Calculated properties

Task: estimate the PBE result for wurtzite AlN (P63mc) (+3% biaxial strain in the (0001) plane).
Answer: orientationally averaged effective hole mass (harmonic average) 0.627 m_0, strain-induced change in total energy 24.63 meV per atom and direction-averaged in-plane stress σip (positive for tension) 11.85 GPa

Task: estimate the MS2 result for calcite-type CCdO3.
Answer: conduction-band effective mass 0.56 m_0